compound & space group & system & functional & result \\
\hline
Pb2BiTe4 & R-3m, No. 166 & compare: mixture & BEEF-vdW & DFT formation energy E_form (BEEF-vdW) -0.254 eV per atom; BEEF-vdW ensemble standard deviation of the formation energy 0.051 eV per atom; ensemble spread of the energy of decomposition into competing phases 18 meV per atom; share of ensemble functionals that energetically favor it over the mixture of competing phases 0.0 % \\
MnBrCl & P21/c & - & r2SCAN+rVV10 & layer exfoliation energy 12.1 meV/Å^2 \\